formula  space group  theory  result
Pb5Mg2S4Se3  R3m  HSE  average electron effective mass 0.28 m_0
PdCuSc2  Fm-3m  GGA-PBEsol  electrical resistivity at 300 K 17.1 μΩ·cm